DFT results

MoSi2 (I4/mmm), In on Mo's site by PBEsol (remark: not checked against measurements; may not be converged with the cell's size) => defect formation energy relative to the lowest-energy In site at the Mo-rich limit where a native defect becomes spontaneous 6.74 eV, defect formation energy relative to the lowest-energy In site at the Si-rich limit where a native defect becomes spontaneous 0.00 eV, ΔE_f relative to the most stable In site (midpoint chemical potentials) 2.43 eV
CoSi (No. 198), In on the Si site by PBEsol (remark: not checked against measurements) => defect formation energy relative to the lowest-energy In site at the Co-rich limit where a native defect becomes spontaneous 0.00 eV, defect formation energy relative to the lowest-energy In site at the Si-rich limit where a native defect becomes spontaneous 0.00 eV, ΔE_f relative to the most stable In site (midpoint chemical potentials) 0.00 eV
Al2Cu (No. 140), In on the Al site by r2SCAN (remark: not checked against measurements) => defect formation energy relative to the lowest-energy In site at the Cu-rich limit where a native defect becomes spontaneous 0.00 eV, defect formation energy relative to the lowest-energy In site at the Al-rich limit where a native defect becomes spontaneous 0.00 eV, ΔE_f relative to the most stable In site (midpoint chemical potentials) 0.00 eV
AlNi (No. 221), In on the Ni site by RPBE (remark: not checked against measurements) => defect formation energy relative to the lowest-energy In site at the Ni-rich limit where a native defect becomes spontaneous 2.52 eV, defect formation energy relative to the lowest-energy In site at the Al-rich limit where a native defect becomes spontaneous 0.71 eV, ΔE_f relative to the most stable In site (midpoint chemical potentials) 1.62 eV